{"compound": "TaFeSe4", "system": "isolated sheet, +1.2% uniaxial strain along a shortest lattice vector", "method": "DFT-PBE", "frequency of the lowest Γ-point optical mode (negative values denote imaginary frequencies) [cm⁻¹]": 103.9}
{"compound": "Al4TeSe2S", "space_group": "P3m1", "method": "MACE-MPA-0+D3(BJ) (machine-learned potential)", "frequency of the lowest Γ-point optical mode (negative values denote imaginary frequencies) [cm⁻¹]": 20.67}
{"compound": "HfNb3Se8", "space_group": "Cmmm", "method": "MACE-MPA-0 (machine-learned potential)", "frequency of the lowest Γ-point optical mode (negative values denote imaginary frequencies) [cm⁻¹]": 11.66}
{"compound": "VTiZr2C4", "space_group": "Pmmm", "method": "SevenNet-l3i5 (machine-learned potential)", "frequency of the lowest Γ-point optical mode (negative values denote imaginary frequencies) [cm⁻¹]": -26.84}
{"compound": "HgInGaTe4", "space_group": "I-4", "system": "+2.25% biaxial strain in the (001) plane", "method": "DFT (r2SCAN)", "frequency of the lowest Γ-point optical mode (negative values denote imaginary frequencies) [cm⁻¹]": 38.52}
{"compound": "ZrHfO4", "space_group": "Cmmm", "system": "+1.6% uniaxial strain along [001]", "method": "DFT-PBEsol", "frequency of the lowest Γ-point optical mode (negative values denote imaginary frequencies) [cm⁻¹]": 106.0, "ε∞ (isotropic average)": 4.963, "mean long-wavelength refractive index": 2.228}
{"compound": "Ca2SnTiO6", "space_group": "Pmm2", "method": "DFT (r2SCAN)", "frequency of the lowest Γ-point optical mode (negative values denote imaginary frequencies) [cm⁻¹]": 67.81}
{"compound": "SnCsClI2", "space_group": "Pmmm", "method": "PET-OMat-S (machine-learned potential)", "frequency of the lowest Γ-point optical mode (negative values denote imaginary frequencies) [cm⁻¹]": -89.59}